First-principles data

Calculations on Na substituting for Sr in Sr2LaFeO6 [R-3] (1 in 6) with WC (remark: doubtful: it includes the strain energy of another functional's geometry) yield a substitutional energy of 4.52 eV.
With GGA-PBE, we obtain for Ni4SiGeO8 [No. 216] a directional harmonic mean hole mass ⟨1/m_h*⟩⁻¹ of 1.600 m_0, a maximum spin magnetic moment on a single atom of 1.570 μ_B and an alloy formation enthalpy from the Fd-3m parent compounds Ni2SiO4 and Ni2GeO4 of 2.031 meV atom⁻¹.